- clean Si(001)-2×1 with rebonded SB steps, reaction SiH3CH3(g) → SiH2CH3* + H* (dissociative adsorption) at two neighbouring rebonded atoms at a step's foot (bare Si and bare Si), 4.73 nm² cell: transition-state theory on RPBE//r²SCAN+rVV10 (remark: r2SCAN+rVV10 missed its lab check on barriers; the steps were kept buckled, though a level form with spins is lower in some methods) log10 of the reaction rate per free site in s⁻¹ from the gas at 1 Torr and 400 °C 0.2, log10 of the reaction rate per free site in s⁻¹ from the gas at 1 Torr and 600 °C 0.7, log10 of the reaction rate per free site in s⁻¹ from the gas at 1 Torr and 800 °C 1.0, log10 of the reaction rate per free site in s⁻¹ from the gas at 1 Torr and 1000 °C 1.2